First-principles data

Crystal & Case & Functional & Remark & Length of the shortest adsorbate-to-surface O-Ta bond [Å] \\
\hline
Si(OEt)4 adsorbed on bare cubic TaN(100), distorted & coverage 0.65 per nm², intact & rev-vdW-DF2 & the thin slab distorts; the surface is metastable, as it has a lower form & 2.21 \\